Calculated properties

## amorphous InGaZnO4 of low density (5.24 g/cm³), O atom (bonded to 1 In, 1 Ga and 2 Zn; 2.79 Å from the defect) at an O vacancy holding one H (charge +1; as H on metal; the missing O was bonded to 1 In, 1 Ga and 1 Zn; nearest metals Zn at 1.9 Å, In at 2.2 Å, Zn at 2.7 Å, Ga at 2.9 Å and In at 3.2 Å)
LAK on r2SCAN geometries results
remark: such values missed their lab check; a learned potential made the glass; the sign means little, as η is near 1
oxygen-17 quadrupolar coupling C_Q: 2.40 MHz